{"compound": "a-InGaZnO (In:Ga:Zn = 2:1:3)", "system": "O atom (neighbours In at 2.05 Å (which has 5 O), In at 2.09 Å (6 O), In at 2.11 Å (6 O); 2.95 Å from the defect) at interstitial H (charge -1; as H on metal; nearest metals Zn at 1.7 Å, In at 1.9 Å, Zn at 2.9 Å, Zn at 3.4 Å and Ga at 3.5 Å)", "method": "HSE06 on r²SCAN geometries", "remark": "such values missed their lab check; a learned potential made the glass; usually not the lowest form at this charge; includes a lasting rearrangement of the glass", "quadrupole coupling C_Q of ¹⁷O [MHz]": 4.70, "field-gradient asymmetry η": 0.40}
{"compound": "low-density a-InGaZnO4 (ρ = 5.24 g/cm³)", "system": "O atom (bonded to 1 In, 2 Ga and 1 Zn; 2.88 Å from the defect) at an O vacancy holding one H (charge -1; as H on metal; the missing O was bonded to 2 In and 1 Zn; nearest metals In at 1.5 Å, In at 1.8 Å, Zn at 2.1 Å, Ga at 3.3 Å and Zn at 3.5 Å)", "method": "DFT (r2SCAN)", "remark": "such values missed their lab check; a learned potential made the glass; it may ionize in a larger cell; metals trap two of the electrons, and in HSE06 such forms are almost never as stable as charge +1", "quadrupole coupling C_Q of ¹⁷O [MHz]": 4.06, "field-gradient asymmetry η": 0.67}
{"compound": "amorphous gallium zinc oxide with an atomic Ga:Zn ratio of 1:1", "system": "O atom (bonded to 3 Ga; 3.16 Å from the defect) at interstitial H (charge +1; as a hydroxyl; nearest metals Ga at 2.4 Å, Zn at 2.6 Å, Zn at 2.6 Å, Ga at 2.6 Å and Zn at 2.7 Å)", "method": "HSE06 on r²SCAN geometries", "remark": "such values missed their lab check; a learned potential made the glass", "quadrupole coupling C_Q of ¹⁷O [MHz]": 6.32}
{"compound": "amorphous indium gallium oxide with an atomic In:Ga ratio of 2:1", "system": "O atom (bonded to 4 In at 2.15 to 2.34 Å), pristine, quenched model 7", "method": "HSE06 on r²SCAN geometries", "remark": "such values missed their lab check; a learned potential made the glass", "quadrupole coupling C_Q of ¹⁷O [MHz]": 1.70}
{"compound": "amorphous indium zinc oxide with an atomic In:Zn ratio of 1:2", "system": "O atom (bonded to 4 Zn; 3.40 Å from the defect) at an O vacancy holding one H (charge +1; as H on metal; the missing O was bonded to 2 In and 2 Zn; nearest metals Zn at 1.9 Å, In at 2.1 Å, In at 2.2 Å, Zn at 2.7 Å and Zn at 3.4 Å)", "method": "DFT (r2SCAN)", "remark": "such values missed their lab check; a learned potential made the glass; includes a lasting rearrangement of the glass", "quadrupole coupling C_Q of ¹⁷O [MHz]": -3.34, "field-gradient asymmetry η": 0.80}
{"compound": "amorphous gallium zinc oxide with an atomic Ga:Zn ratio of 5:1", "system": "O atom (bonded to 3 Ga; 2.07 Å from the defect) at an O vacancy (charge 0; the missing O was bonded to 3 Ga; nearest metals Ga at 1.5 Å, Ga at 1.6 Å, Ga at 2.3 Å, Ga at 3.4 Å and Ga at 3.4 Å)", "method": "HSE06 on r²SCAN geometries", "remark": "such values missed their lab check; a learned potential made the glass", "quadrupole coupling C_Q of ¹⁷O [MHz]": 5.97}
{"compound": "amorphous Ga2O3", "system": "O atom (bonded to 3 Ga at 1.85 to 1.95 Å) (the 2nd highest in coupling of 3 such), defect-free, quenched sample 6", "method": "HSE06 on r²SCAN geometries", "remark": "such values missed their lab check; a learned potential made the glass", "quadrupole coupling C_Q of ¹⁷O [MHz]": 5.67}
{"compound": "amorphous Ga-Zn oxide (Ga:Zn = 2:1)", "system": "O atom (bonded to 3 Ga and 1 Zn; to 2 Ga and 1 Zn without the defect; 2.80 Å from the defect) at interstitial H (charge -1; as a hydroxyl; nearest metals Ga at 2.4 Å, Ga at 2.6 Å, Ga at 2.9 Å, Zn at 3.0 Å and Ga at 3.1 Å)", "method": "LAK on r²SCAN geometries", "remark": "such values missed their lab check; a learned potential made the glass; metals trap two of the electrons", "quadrupole coupling C_Q of ¹⁷O [MHz]": 2.18}
{"compound": "amorphous indium gallium oxide with an atomic In:Ga ratio of 1:2", "system": "O atom (bonded to 2 In and 2 Ga; 3.11 Å from the defect) at an O vacancy holding two H (charge 0; as two H on metals; the missing O was bonded to 2 In and 1 Ga; nearest metals Ga at 1.9 Å, Ga at 2.7 Å, In at 2.9 Å, Ga at 3.2 Å and In at 3.3 Å)", "method": "HSE06 on r²SCAN geometries", "remark": "such values missed their lab check; a learned potential made the glass", "quadrupole coupling C_Q of ¹⁷O [MHz]": 3.37}
{"compound": "a-InGaZnO (In:Ga:Zn = 5:1:6)", "system": "O atom (bonded to 4 Zn; 3.94 Å from the defect) at interstitial H (charge -1; as a hydroxyl; nearest metals Zn at 2.5 Å, Zn at 2.6 Å, Ga at 2.6 Å, Zn at 2.7 Å and Zn at 3.0 Å)", "method": "DFT (r2SCAN)", "remark": "such values missed their lab check; a learned potential made the glass; it may ionize in a larger cell; metals trap two of the electrons, and in HSE06 such forms are almost never as stable as charge +1; includes a lasting rearrangement of the glass", "quadrupole coupling C_Q of ¹⁷O [MHz]": -2.01, "field-gradient asymmetry η": 0.25}
{"compound": "a-InGaZnO (In:Ga:Zn = 10:1:1)", "system": "O atom (bonded to 2 In and 1 Ga; 2.98 Å from the defect) at an O vacancy (charge 0; the missing O was bonded to 3 In and 1 Ga; nearest metals Ga at 1.7 Å, In at 1.9 Å, In at 2.4 Å, In at 2.9 Å and In at 3.5 Å)", "method": "HSE06 on r²SCAN geometries", "remark": "such values missed their lab check; a learned potential made the glass; the sign means little, as η is near 1", "quadrupole coupling C_Q of ¹⁷O [MHz]": -3.14}
{"compound": "a-InGaZnO (In:Ga:Zn = 2:3:1)", "system": "O atom (bonded to 1 In and 2 Ga; to 2 In and 2 Ga without the defect; 2.75 Å from the defect) at an O vacancy holding one H (charge +1; as H on metal; the missing O was bonded to 2 In and 2 Ga; nearest metals In at 2.1 Å, Ga at 2.2 Å, Ga at 2.4 Å, In at 2.5 Å and Zn at 2.9 Å)", "method": "DFT (r2SCAN)", "remark": "such values missed their lab check; a learned potential made the glass", "quadrupole coupling C_Q of ¹⁷O [MHz]": -3.95, "field-gradient asymmetry η": 0.75}
{"compound": "amorphous indium zinc oxide with an atomic In:Zn ratio of 1:3", "system": "O atom (bonded to 3 Zn; to 4 Zn without the defect; 1.91 Å from the defect) at interstitial H (charge +1; as a hydroxyl; nearest metals Zn at 2.4 Å, Zn at 2.4 Å, Zn at 2.6 Å, In at 2.6 Å and In at 2.9 Å)", "method": "HSE06 on r²SCAN geometries", "remark": "such values missed their lab check; a learned potential made the glass; the sign means little, as η is near 1", "quadrupole coupling C_Q of ¹⁷O [MHz]": 1.39}
{"compound": "amorphous In-Ga-Zn oxide (In:Ga:Zn = 1:4:1)", "system": "O atom (bonded to 3 In; 2.46 Å from the defect) at an O vacancy (charge +2; the missing O was bonded to 3 In and 1 Ga; nearest metals In at 2.4 Å, In at 2.5 Å, In at 2.5 Å, Ga at 2.5 Å and Ga at 3.2 Å)", "method": "LAK on r²SCAN geometries", "remark": "such values missed their lab check; a learned potential made the glass; includes a lasting rearrangement of the glass", "quadrupole coupling C_Q of ¹⁷O [MHz]": 4.83}
{"compound": "a-InGaZnO (In:Ga:Zn = 1:2:1)", "system": "O atom (bonded to 2 In and 1 Zn; 2.95 Å from the defect) at an O vacancy holding two H (charge +2; as one H on metal and a hydroxyl; the missing O was bonded to 2 In, 1 Ga and 1 Zn; nearest metals Zn at 2.0 Å, In at 2.2 Å, In at 2.3 Å, Ga at 2.5 Å and In at 3.4 Å)", "method": "HSE06 on r²SCAN geometries", "remark": "such values missed their lab check; a learned potential made the glass", "quadrupole coupling C_Q of ¹⁷O [MHz]": 5.05}
{"compound": "amorphous In-Ga-Zn oxide (In:Ga:Zn = 2:1:1)", "system": "O atom (bonded to 3 In and 1 Ga at 1.92 to 2.39 Å), defect-free, quenched sample 8", "method": "HSE06 on r²SCAN geometries", "remark": "such values missed their lab check; a learned potential made the glass", "quadrupole coupling C_Q of ¹⁷O [MHz]": 2.79}
{"compound": "amorphous In-Zn oxide (In:Zn = 1:1)", "system": "O atom (bonded to 1 In and 3 Zn at 1.95 to 2.17 Å), defect-free, quenched sample 6", "method": "DFT (r2SCAN)", "remark": "such values missed their lab check; a learned potential made the glass", "quadrupole coupling C_Q of ¹⁷O [MHz]": 2.81, "field-gradient asymmetry η": 0.64}
{"compound": "amorphous In-Ga-Zn oxide (In:Ga:Zn = 3:2:1)", "system": "O atom (bonded to 1 In, 1 Ga and 2 Zn; 2.75 Å from the defect) at interstitial H (charge -1; as H on metal; nearest metals Zn at 1.7 Å, Zn at 1.8 Å, Ga at 3.1 Å, Zn at 3.1 Å and Ga at 3.2 Å)", "method": "DFT (r2SCAN)", "remark": "such values missed their lab check; a learned potential made the glass; usually not the lowest form at this charge", "quadrupole coupling C_Q of ¹⁷O [MHz]": -3.11, "field-gradient asymmetry η": 0.33}
{"compound": "amorphous indium gallium oxide with an atomic In:Ga ratio of 1:5", "system": "O atom (bonded to 1 In and 2 Ga at 1.82 to 2.13 Å) (the highest in coupling of 3 such), pristine, quenched model 8", "method": "DFT (r2SCAN)", "remark": "such values missed their lab check; a learned potential made the glass", "quadrupole coupling C_Q of ¹⁷O [MHz]": 6.44, "field-gradient asymmetry η": 0.05}
{"compound": "a-InGaZnO (In:Ga:Zn = 2:1:2)", "system": "O atom (bonded to 2 In, 1 Ga and 1 Zn; 3.18 Å from the defect) at interstitial H (charge -1; as H on metal; nearest metals Zn at 1.7 Å, Ga at 2.0 Å, Zn at 2.0 Å, Ga at 3.1 Å and Zn at 3.2 Å)", "method": "LAK on r²SCAN geometries", "remark": "such values missed their lab check; a learned potential made the glass; usually not the lowest form at this charge", "quadrupole coupling C_Q of ¹⁷O [MHz]": 3.44}
{"compound": "amorphous indium gallium oxide with an atomic In:Ga ratio of 3:1", "system": "O atom (bonded to 3 In at 2.05 to 2.13 Å), pristine, quenched model 6", "method": "HSE06 on r²SCAN geometries", "remark": "such values missed their lab check; a learned potential made the glass", "quadrupole coupling C_Q of ¹⁷O [MHz]": 5.00}
{"compound": "amorphous In-Ga-Zn oxide (In:Ga:Zn = 4:2:3)", "system": "O atom (bonded to 1 In, 1 Ga and 1 Zn; 3.17 Å from the defect) at an O vacancy (charge +2; the missing O was bonded to 1 In, 1 Ga and 1 Zn; nearest metals In at 2.3 Å, Zn at 2.7 Å, Zn at 2.7 Å, Ga at 3.2 Å and Ga at 3.4 Å)", "method": "LAK on r²SCAN geometries", "remark": "such values missed their lab check; a learned potential made the glass; includes a lasting rearrangement of the glass", "quadrupole coupling C_Q of ¹⁷O [MHz]": 4.08}
{"compound": "a-InGaZnO (In:Ga:Zn = 4:1:1)", "system": "O atom (bonded to 4 In; 2.85 Å from the defect) at an O vacancy holding one H (charge -1; as H on metal; the missing O was bonded to 4 In; nearest metals In at 1.9 Å, In at 1.9 Å, In at 2.2 Å, In at 2.7 Å and In at 3.9 Å)", "method": "LAK on r²SCAN geometries", "remark": "such values missed their lab check; a learned potential made the glass; it may ionize in a larger cell; metals trap two of the electrons, and in HSE06 such forms are almost never as stable as charge +1", "quadrupole coupling C_Q of ¹⁷O [MHz]": 3.35}
{"compound": "a-InGaZnO (In:Ga:Zn = 3:1:2)", "system": "O atom (bonded to 3 In and 1 Zn; 2.94 Å from the defect) at an O vacancy (charge 0; the missing O was bonded to 3 In and 1 Ga; nearest metals In at 1.5 Å, Ga at 1.8 Å, In at 2.3 Å, In at 2.4 Å and Zn at 3.0 Å)", "method": "HSE06 on r²SCAN geometries", "remark": "such values missed their lab check; a learned potential made the glass; it may ionize in a larger cell; the sign means little, as η is near 1", "quadrupole coupling C_Q of ¹⁷O [MHz]": -2.44}
{"compound": "amorphous In2O3", "system": "O atom (neighbours In at 2.16 Å (which has 5 O), In at 2.19 Å (5 O), In at 2.24 Å (5 O); 2.52 Å from the defect) at an O vacancy with one H 3.3 Å away (charge -1; as H on metal; the missing O was bonded to 3 In; the metals nearest to the vacant site are In at 1.4 Å, In at 1.9 Å, In at 2.3 Å, In at 3.1 Å and In at 3.8 Å)", "method": "DFT (r2SCAN)", "remark": "such values missed their lab check; a learned potential made the glass; metals trap two of the electrons, and in HSE06 such forms are almost never as stable as charge +1", "quadrupole coupling C_Q of ¹⁷O [MHz]": 4.33, "field-gradient asymmetry η": 0.60}
{"compound": "amorphous Ga-Zn oxide (Ga:Zn = 1:2)", "system": "O atom (bonded to 1 Ga and 3 Zn; 3.04 Å from the defect) at interstitial H (charge +1; as a hydroxyl; nearest metals Ga at 2.4 Å, Zn at 2.5 Å, Zn at 2.6 Å, Zn at 2.8 Å and Ga at 2.9 Å)", "method": "DFT (r2SCAN)", "remark": "such values missed their lab check; a learned potential made the glass; includes a lasting rearrangement of the glass; the sign means little, as η is near 1", "quadrupole coupling C_Q of ¹⁷O [MHz]": -2.28, "field-gradient asymmetry η": 0.97}
{"compound": "a-InGaZnO (In:Ga:Zn = 1:3:2)", "system": "O atom (bonded to 2 Ga and 1 Zn; 2.55 Å from the defect) (the lower in coupling of 2 such) at interstitial H (charge -1; as H on metal; nearest metals Ga at 1.8 Å, In at 2.1 Å, Ga at 2.5 Å, Zn at 2.6 Å and Ga at 2.6 Å)", "method": "DFT (r2SCAN)", "remark": "such values missed their lab check; a learned potential made the glass; usually not the lowest form at this charge", "quadrupole coupling C_Q of ¹⁷O [MHz]": 5.58, "field-gradient asymmetry η": 0.36}
{"compound": "amorphous In-Ga oxide (In:Ga = 1:1)", "system": "O atom (bonded to 2 In and 2 Ga; 2.84 Å from the defect) at an O vacancy (charge 0; the missing O was bonded to 1 In and 2 Ga; nearest metals In at 1.5 Å, Ga at 1.8 Å, Ga at 2.5 Å, Ga at 3.0 Å and Ga at 3.6 Å)", "method": "HSE06 on r²SCAN geometries", "remark": "such values missed their lab check; a learned potential made the glass", "quadrupole coupling C_Q of ¹⁷O [MHz]": 2.82}
{"compound": "a-InGaZnO (In:Ga:Zn = 1:3:6)", "system": "O atom (bonded to 1 In, 2 Ga and 1 Zn; 2.85 Å from the defect) at an O vacancy holding two H (charge +2; as one H on metal and a hydroxyl; the missing O was bonded to 2 Ga and 1 Zn; nearest metals Ga at 1.8 Å, Ga at 1.9 Å, Zn at 2.6 Å, Zn at 3.2 Å and Ga at 3.4 Å)", "method": "HSE06 on r²SCAN geometries", "remark": "such values missed their lab check; a learned potential made the glass", "quadrupole coupling C_Q of ¹⁷O [MHz]": -4.50}
{"compound": "amorphous In-Zn oxide (In:Zn = 1:5)", "system": "O atom (neighbours Zn at 1.96 Å (which has 5 O), Zn at 1.99 Å (4 O), Zn at 2.01 Å (4 O), In at 2.08 Å (4 O); 2.57 Å from the defect) at an O vacancy holding one H (charge -1; as H on metal; the missing O was bonded to 2 In and 1 Zn; nearest metals In at 1.7 Å, Zn at 1.8 Å, In at 2.6 Å, Zn at 2.8 Å and In at 3.0 Å)", "method": "HSE06 on r²SCAN geometries", "remark": "such values missed their lab check; a learned potential made the glass; it may ionize in a larger cell; metals trap two of the electrons, and in HSE06 such forms are almost never as stable as charge +1", "quadrupole coupling C_Q of ¹⁷O [MHz]": 1.26, "field-gradient asymmetry η": 0.32}
{"compound": "amorphous indium zinc oxide with an atomic In:Zn ratio of 2:1", "system": "O atom (bonded to 3 In; to 4 In without the defect; 3.48 Å from the defect) at an O vacancy holding one H (charge -1; as H on metal; the missing O was bonded to 2 In and 1 Zn; nearest metals In at 1.4 Å, In at 2.0 Å, Zn at 3.1 Å, Zn at 3.2 Å and In at 3.7 Å)", "method": "LAK on r²SCAN geometries", "remark": "such values missed their lab check; a learned potential made the glass; metals trap two of the electrons, and in HSE06 such forms are almost never as stable as charge +1; includes a lasting rearrangement of the glass", "quadrupole coupling C_Q of ¹⁷O [MHz]": 4.78}